First-principles data

Q: What does r2SCAN give for a Zn atom (bonded to 5 O; 3.87 Å from the defect) at two interstitial H from a split H2 (charge 0; as one H on metal and a hydroxyl; the metals nearest to either H are Zn at 1.6 Å, Zn at 2.4 Å, In at 2.5 Å, Zn at 2.6 Å and In at 2.7 Å) in amorphous In-Zn oxide (In:Zn = 2:1) (remark: not checked against measurements; a learned potential made the glass; with the core hole its sign may differ)?
A: The initial-state Zn 1s binding energy relative to the average for zinc in the defect-free film is 0.10 eV and the initial-state chemical shift of the Zn 1s XPS binding energy from the same atom's defect-free value is 0.01 eV.

Task: estimate the PBEsol result for the band of the Zr-O stretch of O bonded to Mo and Zr (mixed with the antisymmetric Zr-O stretch of O bonded to Mo and three Zr; Mo-O stretch of O bonded to Mo and three Zr; one mode per cell) at the reacting site after the step O-H* + MoO2Cl2 → O-MoO2Cl* + HCl on hydroxylated m-ZrO2(-111) with 4.5 bridging OH/nm² (A_cell = 1.3 nm²) (remark: such values missed their lab check in r2SCAN+rVV10; the product may have lower forms; less sure, as it couples to atoms that were held).
Answer: ν̃_harm 484 cm^-1

Q: What does r2SCAN give for a Ga dangling bond (backed by two As and one O) near the interface of Al2O3 on cation-terminated In0.5Ga0.5As(001) (0.5 Å into the In0.5Ga0.5As from interface 1, the upper cation-terminated (001) face of In0.5Ga0.5As against Al2O3, total charge 0, reaction: among the atoms of Ga• + HCl, a step that breaks As-In, In-O, O-Al and Cl-H and forms In-O, In-Cl, Ga-H and Al-O) (remark: one path at one site in one model; a more direct path may be much lower; an end point may not be fully relaxed; not checked against measurements)?
A: The back-reaction barrier, E_b,rev is 0.55 eV.

Task: estimate the harmonic transition-state theory on rev-vdW-DF2 result for the fragmentation of adsorbed Si3H8 into adsorbed SiH3SiH2SiH2 and one hydrogen adatom on the Si-terminated (111) face of C54 TiSi2 precovered with bromine at an areal density of 8.8 atoms/nm² (lateral cell area: 1.36 nm²) (remark: this method missed its lab check on clean surfaces' barriers; the surface itself rearranges; the layer rearranges into a lower form than its reference; it may split as it lands; the layer has a lower arrangement that the search missed; counts from the reactant's rearranged layer; the top may be too high, as its layer is in a higher form than the reactant's; the search may have missed a lower arrangement of the layer; may include a further rebuilding of the surface; the layer is metastable).
Answer: base-10 logarithm of the forward reaction rate constant in s⁻¹ at 200 °C -10.5, base-10 logarithm of the forward reaction rate constant in s⁻¹ at 300 °C -6.6 and base-10 logarithm of the forward reaction rate constant in s⁻¹ at 400 °C -3.9

Task: estimate the DD-PBE0 on HSE06 geometries result for B on Si's site next to a vacancy of O in HfSiO4 in I41/amd (charge 0, spin 1/2, about Cs symmetry, nucleus: Si with 4 O at 1.62 to 1.64 Å, 2.95 Å from the atom with the most spin).
Answer: Voronoi spin population of the atom 0.008 electrons

Task: estimate the B3LYP-D4/C-PCM with no outer waters result for [WOF5(OH)]³⁻(aq) (pentagonal bipyramidal, doublet).
Answer: max. harmonic vib. freq. 3762 cm^-1

Q: What does PBEsol give for wurtzite AlN with Mg on 25% of the cation sites and Zr on 25% of the cation sites, with the dopants confined to every second basal plane (stress-free, Al24Mg12Zr12N48 cell, uniform polarization reversal through the layered hexagonal structure) (remark: not checked against measurements)?
A: The ΔE_sw (switching barrier) is 42.6 meV per formula unit, the energy of the switched state relative to the initial state, with the dopant sites unchanged is 0.0 meV per formula unit and the half the switched polarization along c is 109.6 μC/cm².

Task: estimate the r2SCAN with semicore states result for a Ga atom (bonded to 4 O at 1.80 to 1.91 Å) in amorphous In-Ga mixed oxide with a molar In-to-Ga ratio of 1:5 (quenched, defect-free, sample ID 4) (remark: such values missed their lab check; a learned potential made the glass).
Answer: ⁷¹Ga quadrupole coupling C_Q (eQV_zz/h) -18.3 MHz

Task: estimate the r2SCAN ΔSCF on r2SCAN+rVV10 geometries result for an O atom (in C6H14O2Ti; bonded to C and Ti; one of 2 alike) of the adsorbed product of the step O-H* + O-Ti(OiPr)3* → (O)2Ti(OiPr)2* + iPrOH (earlier: Ti(OiPr)4 binds at O-H and loses OiPr as iPrOH) on a-InGaZnO4 (6.9 OH/nm²) (adsorbed at a surface density of 0.86 × 10¹⁴ per cm²) (remark: not checked against measurements; one small patch, and a learned potential made the glass; the surface is metastable, as it has a lower form; the product may have lower forms).
Answer: core-level O 1s binding-energy shift relative to O bonded to C and Ti in gaseous Ti(OiPr)4 -0.53 eV, initial-state part of the O 1s shift (relative to O bonded to C and Ti in gaseous Ti(OiPr)4) 0.18 eV and final-state (screening) part of the O 1s shift (relative to O bonded to C and Ti in gaseous Ti(OiPr)4) -0.71 eV

Q: What does r2SCAN+rVV10 give for the reaction O-BCl2* + N2H4 → O-BCl(NHNH2)* + HCl (co-reactant's ligand exchange; following O-H* + BCl3 → O-BCl2* + HCl; the grafted B is bonded to one O of the surface) on α-cristobalite SiO2(101) with a single-silanol density of 4.9 nm⁻² (lateral cell size 1.63 nm²) (remark: the saddle covers only part of the step)?
A: The TS bond length of the new H-Cl bond is 2.03 angstrom, the TS bond length of the new B-N bond is 1.55 angstrom, the TS bond length of the scissile N-H bond is 1.06 angstrom and the TS bond length of the scissile B-Cl bond is 2.88 angstrom.

Task: estimate the r2SCAN ΔSCF result for a Ga atom (with a share of the trapped electrons; neighbours O at 1.86, 1.88 and 1.95 Å; nearest metal Ga at 2.60 Å; 1.54 Å from the defect) at an O vacancy (charge 0; the missing O was bonded to 1 In and 2 Ga; nearest metals Ga at 1.5 Å, Ga at 1.7 Å, In at 2.7 Å, Ga at 3.3 Å and Zn at 3.6 Å) in a-In–Ga–Zn–O with cation ratio In:Ga:Zn = 3:2:1 (remark: not checked against measurements; a learned potential made the glass).
Answer: E_B(Ga 2p) − ⟨E_B(Ga 2p, defect-free film)⟩ -0.68 eV

Q: What does RPBE on r2SCAN geometries give for Re_W substitutional defect in amorphous W39Si23N38 (mean of the per-site values) (remark: not checked against measurements; a learned potential made the glass; sites were chosen for an easy hop of the host's atom)?
A: The binding energy with an adjacent tungsten vacancy, positive when binding is favorable is 0.09 eV, the migration barrier into a neighboring W vacancy is 1.15 eV and the activation energy offset from tungsten self-diffusion by vacancy hopping (migration energy difference minus vacancy binding energy) is -0.23 eV.

Q: What does RPBE ΔSCF on r2SCAN+rVV10 geometries give for a Ti atom (in Cl3Ti; bonded to 3 Cl, and to 3 Pt of the surface) of the adsorbed product of the step TiCl4 → TiCl3* + Cl* on bare Pt(111) (coverage 0.94 per nm²) (remark: its lab check passed, but had no case like this; the program warned about the relaxation's electronic state; its calibration, in a metal, may not carry over; the product may have lower forms; less sure for a transition metal in a compound)?
A: The Ti 2p3/2 BE (vs. E_F, one-point calibration to experiment) is 455.38 eV.

Task: estimate the r2SCAN result for Cl on the S site complexed with H in an interstitial position (Cl_S–H_i) in zinc-blende ZnS in F-43m (charge 0, C2v symmetry, local vibrational mode: the 4th highest of 4, in a phonon gap).
Answer: mode kinetic energy fraction on the defect Cl 0.63, fraction of the mode's kinetic energy on a Zn atom 2.36 Å from the defect's Cl atom (larger fraction of 2 such atoms) 0.09, fraction of the mode's kinetic energy on a Zn atom 2.36 Å from the defect's Cl atom (smaller fraction of 2 such atoms) 0.09 and displacement angle θ relative to ⟨110⟩ (defect Cl) 0 °

Task: estimate the LAK on r2SCAN geometries result for an O atom (bonded to 3 In and 1 Zn at 1.94 to 2.20 Å) in a-In–Ga–Zn–O with cation ratio In:Ga:Zn = 4:1:1 (quenched, defect-free, sample ID 7) (remark: such values missed their lab check; a learned potential made the glass).
Answer: ¹⁷O quadrupole coupling C_Q (eQV_zz/h) -2.71 MHz

Q: What does HSE06 on r2SCAN geometries give for a metal with a share of the trapped electrons at interstitial H (charge -1; with two electrons trapped on metals) in a-In–Ga–Zn–O with cation ratio In:Ga:Zn = 1:2:1 (remark: such values missed their lab check, which had only other elements; a learned potential made the glass; some sites may ionize in a larger cell; most sites include a lasting rearrangement of the glass; most sites are probably less stable than at charge +1)?
A: The mean magnitude of the ¹¹⁵In quadrupolar coupling constant C_Q over 27 sites where that atom is In is 359 MHz, the ¹¹⁵In quadrupole coupling e²qQ/h (C_Q), smallest magnitude among 27 sites occupied by In is 217 MHz, the ¹¹⁵In nuclear quadrupole coupling constant C_Q (absolute value, maximum over 27 indium sites) is 549 MHz, the ¹¹⁵In NQCC (C_Q) magnitude scatter (1σ, N = 27 In sites) is 81 MHz, the ¹¹⁵In C_Q magnitude (mean of the 9 sites with 3 O neighbors) is 393 MHz and the ¹¹⁵In C_Q magnitude (mean of the 13 sites with 4 O neighbors) is 335 MHz.

Q: What does r2SCAN+rVV10 give for a gain peak (mostly the Ge-H stretch of GeH3 bonded to Si; the higher in wavenumber of 2 such) in the infrared difference spectrum (after less before, reacting groups only, field normal to the surface, 20 cm-1 line width) of the step GeH4(g) → GeH3* + H* (at the two atoms of one dimer (bare Si and bare Sn)) on bare Si(001)-2×1 (A_cell = 2.4 nm²) (remark: the product may have lower forms)?
A: The ν̃_harm is 2138 cm^-1.

Q: What does r2SCAN give for an O atom (of a hydroxyl; neighbours Ga at 1.88 Å (which has 4 O), Ga at 1.90 Å (4 O); H at 1.003 Å; 1.0 Å from the defect) at interstitial H (charge +1; as a hydroxyl; nearest metals Ga at 2.4 Å, Ga at 2.5 Å, Zn at 2.8 Å, Zn at 2.8 Å and Ga at 3.0 Å) in amorphous Ga-Zn oxide (Ga:Zn = 1:1) (remark: such values missed their lab check; a learned potential made the glass)?
A: The ¹⁷O quadrupole coupling C_Q (eQV_zz/h) is 7.37 MHz and the quadrupolar asymmetry is 0.35.

Task: estimate the transition-state theory on r2SCAN+rVV10 result for the reaction B-N + CH3OH → B-OCH3 + H-N of one molecule with one B-N bond in SiBCN glass (H atomic fraction 8%, model stoichiometry Si28B24N54C8H10) (representative site, bond length 1.44 Å, first shell of attacked B: 2 N + 1 C, first shell of leaving N: 2 B + 1 Si at 117° and 121° to the bond) (remark: not checked against measurements; the glass is a bond-switching model; other bonds change too; this glass's gap and easiest reactions may be those of defects; may be several orders of magnitude too high; the attacked bond doesn't fully break; counted from a lower form of the glass; no tunnelling or back reaction).
Answer: base-10 logarithm of the per-bond reaction rate in s⁻¹ under equilibrium with the gas phase (p = 1 bar, T = 25 °C) -17.4

Q: What does PBEsol on HSE06 geometries give for Be on Ga's site in β-Ga2O3 in C2/m (charge +1, spin 1, on the Ga site with 4 O at a mean 1.84 Å, about C1 symmetry, nucleus: O with 1 Be at 1.73 Å and 2 Ga at 1.93 to 2.13 Å, 2.67 Å from the atom with the most spin) (remark: a lower, rearranged state exists)?
A: The Fermi contact hyperfine coupling a_iso of ¹⁷O is -16.4 MHz, the electron–nuclear dipolar coupling constant T for ¹⁷O (A∥ = A_iso + 2T) is -42.5 MHz, the eQV_zz/h at the ¹⁷O nucleus is -5.47 MHz and the Voronoi spin population of the atom is 0.558 electrons.

Q: What does rev-vdW-DF2 give for Al/Ru-terminated RuAl(110) with one Al atom 4.2 Å below the surface replaced by H (H against the vacancy wall, formation of the vacancy counted) (remark: this method missed its lab check on pure metals)?
A: The substitutional energy of H in place of Al (H from ½ H2 gas, Al to bulk Al) is 3.92 eV.

Q: What does HISS + one-dimensional multiphonon theory with HSE06 coupling give for Si on the La site (Si_La) in hexagonal La2O3 in P-3m1 (total magnetic moment 1 μB for q = 0 and 0 μB for q = -1, metastable configuration at q = 0) (remark: one charge is never the lowest (negative U); depends on where the coupling is taken; such values missed their lab check badly, and real capture can be far faster)?
A: The direct multiphonon-emission cross section for conduction-band electron capture at room temperature, q = 0 is 6.3e-16 cm².

Q: What does r2SCAN give for a Zn atom (bonded to 4 O; 3.10 Å from the defect) at an O vacancy with one H 2.3 Å away (charge -1; as H on metal; the missing O was bonded to 2 Ga and 1 Zn; the metals nearest to the vacant site are Ga at 1.6 Å, Ga at 1.8 Å, Zn at 2.5 Å, Zn at 2.9 Å and Zn at 3.3 Å) in amorphous Ga-Zn oxide (Ga:Zn = 1:5) (remark: not checked against measurements; a learned potential made the glass; metals trap two of the electrons, and in HSE06 such forms are almost never as stable as charge +1; without the cell's charged background, about 0.2 eV higher per unit of positive charge; with the core hole its sign may differ)?
A: The initial-state Zn 1s binding energy relative to the average for zinc in the defect-free film is 0.00 eV and the initial-state chemical shift of the Zn 1s XPS binding energy from the same atom's defect-free value is -0.17 eV.

Q: What does PW6B95-D3(BJ)//ωB97X-D3(BJ) give for the gas-phase protolysis MoH2(EtCp)2 + HCl → MoH2(EtCp)Cl + EtCpH (EtCpH: 1-ethylcyclopentadiene) (remark: the same calculation in ωB97M-V missed its lab check on activation energies; the saddle lies below the separated products)?
A: The enthalpic barrier at 298 K from infinitely separated reactants along the singlet reaction path is 98.6 kJ mol⁻¹.